First-principles data

Compound & Space group & System & Method & Remark & Result \\
\hline
the reaction SiH4* + Br* → SiH3* + HBr* on Si-terminated Mo5Si3(110) & - & - & r2SCAN+rVV10//rev-vdW-DF2 & the same calculation in rev-vdW-DF2 missed its lab check & activation barrier from the separately adsorbed reactants 1.98 eV \\
GeTe & R3m & polar rhombohedral structure, in hydrostatic tension & r²SCAN & - & distance between the Ge-Te neighbours that the load stretches most (at 0% mean linear strain) 3.297 Å; distance between the Ge-Te neighbours that the load stretches most (at 0.8% mean linear strain) 3.352 Å; distance between the Ge-Te neighbours that the load stretches most (at 2% mean linear strain) 3.439 Å; distance between the Ge-Te neighbours that the load stretches most (at 3% mean linear strain) 3.521 Å; distance between the Ge-Te neighbours that the load stretches most (at 3.5% mean linear strain) 3.564 Å; distance between the Ge-Te neighbours that the load stretches most (at 4% mean linear strain) 3.610 Å \\
isolated slab with 6 metal-atom layers built from bulk antipolar Pbca ZrO₂ in the (100) orientation & - & indexed on a 10.1 × 5.3 × 5.1 Å cell, with 2 NH3 taken up on each face per 27 Å² cell & r2SCAN+rVV10 & not checked against measurements; the bare film is only metastable & energy change from the bare film (per NH3 taken up, negative if favorable) -1.356 eV \\
Co(tmeda)Cl₂ + OH → Co(CH₃N(CH₃)CH₂CHN(CH₃)CH₃)Cl₂ + H₂O in the gas phase & - & tmeda: tetramethylethylenediamine & transition-state theory with Eckart tunneling on PBE0-D3(BJ)//ωB97X-D3(BJ) & not checked against measurements; spin-contaminated; part of the path wasn't followed, so the barrier may be higher; a far lower saddle may exist & log10 of the rate constant in cm³ molecule⁻¹ s⁻¹ (100 °C, high-pressure limit) -12.1; log10 of the rate constant in cm³ molecule⁻¹ s⁻¹ (200 °C, high-pressure limit) -12.2; log10 of the rate constant in cm³ molecule⁻¹ s⁻¹ (300 °C, high-pressure limit) -12.3; log10 of the rate constant in cm³ molecule⁻¹ s⁻¹ (400 °C, high-pressure limit) -12.3 \\
exchange reaction SiHCl₂CH₃(g) + Al(CH₃)₃(g) → SiCl₂(CH₃)₂(g) + AlH(CH₃)₂(g) & - & - & PW6B95-D3(BJ)//ωB97X-D3(BJ) & not checked against measurements & reaction enthalpy at 298 K -13.0 kJ/mol \\
the reaction 2 Ni(iPr-amd)2(g) + 5 Al(CH3)3(g) → Ni2Al3(s) + 2 Al(iPr-amd)(CH3)2(g) + 2 CH3CHCH2(g) + 2 CH3CCH(g) + 2 CH3CN(g) + 2 CH2NH(g) + 4 C2H2(g) + 23/2 H2(g) + CH4(g) & - & iPr-amd: N,N'-diisopropylacetamidinate & optB88-vdW//rev-vdW-DF2 & this method missed its lab check, putting depositions too far uphill & electronic reaction energy 15.16 eV; reaction free energy with each gas at 1 bar (200 °C) 0.06 eV; reaction free energy with each gas at 1 bar (300 °C) -2.50 eV; reaction free energy with each gas at 1 bar (400 °C) -5.08 eV \\
CH₃CH(CH₃)OH(ads) → CH₃CH(CH₃)O(ads) + H(ads) on Me-amd-precovered (3.1 nm⁻²) Ru(0001) & - & 1.59 nm² cell, Me-amd: N,N'-dimethylacetamidinate & r2SCAN+rVV10//rev-vdW-DF2 & the same calculation in rev-vdW-DF2 missed its lab check on clean surfaces' barriers; it binds differently on the clean surface; the clean surface's cell may differ in width & energy of the transition state less that on the clean surface, both relative to the gas 0.48 eV \\
hexagonal BN & - & boron-on-nitrogen antisite defect (B_N), net spin 1 μB at charge +1 and 0 μB at charge 0 & r²SCAN & one vibration describes it poorly; from an extrapolated curve; such values missed their lab check & Huang Rhys factor (charge +1, from the geometry of charge 0) 21 \\
quartz (SiO₂) & P3₂21 & fluorine-vacancy pair (F_O–V_O), net spin 0 μB at charge +3 and 1 μB at charge +2, in a metastable form at charge +2 & HISS & one charge is never the lowest (negative U); the pair isn't bound at some charges; an unsure charge correction; this method missed its lab check & transition level above valence band (+3/+2) 3.95 eV; transition level below conduction band (+3/+2) 5.02 eV \\
CN adlayer on Al-terminated D0₂₃ ZrAl₃(110) & - & 1.47 nm² cell & optB88-vdW//rev-vdW-DF2 & not checked against measurements; the surface itself rearranges; may be far too high, as forms that rebuild the surface were set aside & mean formation energy per adsorbate (9.5 per nm², against CH4(g), NH3(g) and H2(g)) 1.99 eV \\
rearranged form of amorphous Si3N4 with NH2 and NH, then modified (added HCl: 0.9 per nm²) & - & recoil ejection of SiCl from the surface, kick along the outward normal to the group SiCl as a whole, which has 3 Si-N bonds to the surface and whose Si lies 2.31 Å below the highest atom, 1.16 nm² cell at 0 K, one trajectory after a recoil of 31.97 eV & r2SCAN molecular dynamics & a learned potential made the glass & angle of its flight from the normal (as the Si comes clear) 25 degrees; kinetic energy of its lateral motion (as the Si comes clear) 0.37 eV; kinetic energy of the slab (as the Si comes clear) 1.86 eV; largest displacement in the slab (as the Si comes clear) 1.05 Å \\
Zn₇MgSe₈ & F4̄3m & substitutional nitrogen impurity at the selenium site (N_Se), an ordered alloy, on the 16e site with 3 Zn + 1 Mg neighbours at a mean 2.47 Å & DD-RSH-CAM & a charge may not be stable; a lower state may be missing; a further charge may be stable; this method missed its lab check & highest stable charge 2 e \\